Calculated properties

- Ba2FeTaO6 (P4/mmm), neutral Fe-on-Ba antisite, 30-atom cell: AM05 (remark: not the ground state) density of states within about 0.4 eV of the Fermi level 0.315 states/eV per atom, spin polarisation near the Fermi level -58.66 %, net spin moment of the cell 16.88 μB, largest spin moment on one atom 3.667 μB
- S6TiZr2 (C2/m, no. 12), nanosheet, thickness 1 layer: r2SCAN+D3(BJ) formation energy -1.68 eV per atom